Calculated properties

With DFT-PBEsol, we obtain for LaFeO3 [R-3c] an electronic density of states near the Fermi level (within about 0.4 eV) of 0.500 states/eV per atom, a spin polarization ratio near the Fermi energy of -59.00 % and a largest local spin magnetic moment μ_spin of 2.532 μ_B. As measured, LaFeO3 (Pnma) has an ordered moment of 4.6 μB (for Fe).
Calculations on vanadium substituting for Ti (site 2 of 2) in NbTi₃O₈ [Cmmm, No. 65] (1/6 substitution) with DFT-PBEsol yield an electronic density of states near the Fermi level (within about 0.4 eV) of 0.404 states/eV per atom, a spin polarization ratio near the Fermi energy of 30.68 %, a total spin magnetic moment of the cell of 2.774 μ_B and a largest local spin magnetic moment μ_spin of 1.710 μ_B.
Calculations on the (010) surface of Ba2PdO3 [Immm] (6.2 Å film) with r2SCAN+rVV10 yield a workfunction of 3.35 eV.
Calculations on the (100) surface of Nb2AsP [Pmm2] (8.4 Å film) with PET-OMAD-S (machine-learned potential) yield a surface energy γ of 2.41 J m-2.
With DFT (r2SCAN), we obtain for In substituting for Pb in Pb₂HfTiO₆ [P4mm, No. 99] (1/6 substitution) a total spin magnetic moment of the cell of 1 μ_B and a largest local spin magnetic moment μ_spin of 0.170 μ_B.
With LAK, we obtain for a 2D slab of SnSSe [P3m1, No. 156] (4-layer) a harmonic average of the effective mass of holes over crystal directions of 0.405 mₑ.
Calculations on a neutral Mg antisite on the Zn site in Mg₂ZnO₃ [P3̄m1, No. 164] (supercell size: 24 atoms) with HSE06@PBE yield a calculated width of the largest electronic gap close to EF of 4.928 eV and a calculated energy gap between occupied and unoccupied states of 4.928 eV.
Calculations on ZrHg3 [Pm-3m] with DFT (r2SCAN) (remark: doubtful) yield an electronic density of states near the Fermi level (within about 0.4 eV) of 0.714 states/eV per atom.